DFT results

MACE-MPA-0 (machine-learned potential) predicts that cubic ordered Al0.75In0.25 [Pm-3m, No. 221] has a shear modulus (Hill average) of 14.90 GPa, a Young's modulus (Hill average) of 40.92 GPa, an elastic constant C11 of 74.47 GPa, an elastic constant C12 of 43.27 GPa, an elastic constant C44 of 14.45 GPa and a Poisson's ratio (Hill average) of 0.373.

DFT (PBEsol) gives trigonal As2 Ga3 P1 [P3m1, No. 156] a shear modulus (Hill average) of 46.24 GPa, a Young's modulus (Hill average) of 114.8 GPa, an elastic constant C11 of 143.4 GPa, an elastic constant C12 of 43.23 GPa and an elastic constant C13 of 34.73 GPa.

SevenNet-l3i5 (machine-learned potential) predicts that hexagonal As1 Ga1 Ti6 [P-6m2, No. 187] has a shear modulus (Hill average) of 23.62 GPa, a Young's modulus (Hill average) of 67.05 GPa, an elastic constant C11 of 165.6 GPa, an elastic constant C12 of 139.5 GPa, an elastic constant C13 of 113.3 GPa and an elastic constant C33 of 183.9 GPa.

PET-OMat-S (machine-learned potential) gives FeCoNi6 [P4/mmm] a shear modulus (Hill average) of 93.33 GPa, a Young's modulus (Hill average) of 237.6 GPa, an elastic constant C11 of 249.7 GPa, an elastic constant C12 of 136.8 GPa, an elastic constant C13 of 136.3 GPa and an elastic constant C33 of 249.6 GPa.